DFT results

When an Au(Pt) center (next to 8 Ni and 4 Pt) in orthorhombic Ni5Pt3 in Cmmm (1 in every 12 substituted) is calculated with r2SCAN meta-GGA, the energy of substitution is 0.61 eV.

When a Bi(S) center in sphalerite (SZn) (1 in every 16 substituted) is calculated with DFT-LDA (remark: doubtful: it includes the strain energy of another functional's geometry), the energy of substitution is 4.30 eV.

We ran PET-OMat-S (machine-learned potential) on a P(N) center in monoclinic BN2Zr4 in P21/m (1 in every 8 substituted) and found that its energy of substitution is 1.94 eV.

When Nb substituting for Sc (site 2 of 3) in Sc5Ir6Sn in C2/m (1 in 10) is calculated with AM05 (remark: doubtful: it includes the strain energy of another functional's geometry), the energy of substitution is 1.44 eV.

We ran HSE06 hybrid DFT on a Pd(Pt) center (next to 8 Pt and 4 V) in tetragonal Pt3V2 in I4/mmm (1 in every 15 substituted) and found that its energy of substitution is 0.42 eV.

When a Se(I) center in monoclinic ISSb in C2/m (1 in every 12 substituted) is calculated with SevenNet-0+D3(BJ) (machine-learned potential), the energy of substitution is 0.92 eV.

We ran HSE06 hybrid DFT on a Br(S) center in a sheet of S2Ta (1 in every 24 substituted) (remark: doubtful) and found that its energy of substitution is -0.59 eV.

When a Pb(In) center (11-fold site) in trigonal Ag3In3Ni4 in P-3m1 (1 in every 9 substituted) is calculated with DFT (PBEsol), the energy of substitution is 0.39 eV.

When a Re(Al) center in Al2CuO4 spinel (1 in every 8 substituted) is calculated with AM05 (remark: doubtful: it includes the strain energy of another functional's geometry), the energy of substitution is 3.74 eV.

We ran MACE-MPA-0 (machine-learned potential) on a Zn(Al) center in tetragonal AgAlGeO4 in I-4 (1 in every 5 substituted) and found that its energy of substitution is 5.03 eV.

We ran r2SCAN meta-GGA on a Mo(Si) center in trigonal Si2Ta in P3112 (1 in every 18 substituted) and found that its energy of substitution is 2.26 eV.

When a Sn(Tl) center in tetragonal KTe2Tl in I4/mcm (1 in every 8 substituted) is calculated with DFT (PBEsol) (remark: doubtful: it includes the strain energy of another functional's geometry), the energy of substitution is -0.44 eV.

We ran r2SCAN meta-GGA on a Cd(Zn) center in monoclinic As2InRbZn in C2/m (1 in every 6 substituted) and found that its energy of substitution is 0.18 eV.

When a Zr(Hf) center in tetragonal AlHf4P in I422 (1 in every 16 substituted) is calculated with r²SCAN+SOC (remark: doubtful: it includes the strain energy of another functional's geometry), the energy of substitution is -0.08 eV.

We ran optPBE-vdW on a Ru(Co) center in tetragonal Al3CoSc4 in P4/mmm (1 in every 4 substituted) and found that its energy of substitution is -0.64 eV.

We ran DFT (PBEsol) on a Hf(Sc) center (site 2 of 3) in tetragonal N6Sc5Y in P4/mmm (1 in every 20 substituted) (remark: doubtful) and found that its energy of substitution is -0.90 eV.

When a Sr(Ba) center in rhombohedral BaLaTe2 in R3m (1 in every 7 substituted) is calculated with DFT (PBEsol), the energy of substitution is 0.26 eV.

When a Sb(In) center in TlSe-type In0.5Ga0.5Te (1 in every 8 substituted) is calculated with r2SCAN meta-GGA (remark: doubtful: the cell's symmetry or starting geometry may have kept it from a lower structure), the energy of substitution is 1.78 eV.

We ran PET-MAD-S 1.6 (machine-learned potential) on an As(Cu) center in chalcopyrite AlCuSe2 (1 in every 10 substituted) and found that its energy of substitution is 2.70 eV.

We ran rVV10 on Ta-site vanadium in triclinic PtS6SnTa in P1 (1 in every 4 substituted) (remark: doubtful: it relaxed to a cell whose proportions differ from the given one's by over 8%) and found that its energy of substitution is 0.02 eV.

When an Al(Si) center (4-fold site) in tetragonal GeSi3Sr2Zn4 in P-4m2 (1 in every 12 substituted) is calculated with HSE06 hybrid DFT, the energy of substitution is -0.21 eV.

We ran optB88-vdW on Cu substituting for Sc in wolframite-type ScTaO4 in P2/c (1 in 4) (remark: doubtful: it includes the strain energy of another functional's geometry) and found that its energy of substitution is 9.68 eV.

We ran HSE06 hybrid DFT on a Te(Hg) center in wurtz-stannite Cu2HgSe4Si (1 in every 4 substituted) and found that its energy of substitution is 2.36 eV.

We ran DFT (PBEsol) on a Ge(Ga) center in trigonal CuGa2Zr6 in P31m (1 in every 12 substituted) and found that its energy of substitution is -0.78 eV.

When a Ba(Ca) center in tetragonal Al2CaS4 in I422 (1 in every 4 substituted) is calculated with r2SCAN meta-GGA, the energy of substitution is -0.69 eV.

We ran PET-OMat-S (machine-learned potential) on a Lu(Ta) center in tetragonal SiTa2 in I4/mcm (1 in every 16 substituted) and found that its energy of substitution is 0.77 eV.

When a Ge(Ga) center in rock-salt GaTe in Fm-3m (1 in every 27 substituted) is calculated with r2SCAN meta-GGA, the energy of substitution is 0.53 eV.

We ran HSE06 hybrid DFT on an Ag(Cu) center (next to 2 Cu and 10 Pd) in orthorhombic Cu3Pd5 in Cmmm (1 in every 12 substituted) and found that its energy of substitution is 0.31 eV.

We ran MACE-MPA-0 (machine-learned potential) on P substituting for Sb in Y3Cu3Sb4 in I-43d (1 in 16) and found that its energy of substitution is 0.10 eV.

We ran DFT (PBEsol) on Se substituting for S (site 1 of 4) in Tl3Cu3Ta2S8 in P1 (1 in 16) and found that its energy of substitution is 0.31 eV.

We ran HSE06 hybrid DFT on an I(Te) center (site 1 of 3) in triclinic Hg6SSe2Te3 in P1 (1 in every 9 substituted) and found that its energy of substitution is 0.09 eV.

When a Te(Si) center (site 1 of 2) in monoclinic O2Si in C2/c (1 in every 12 substituted) is calculated with MACE-MPA-0 (machine-learned potential), the energy of substitution is 6.61 eV.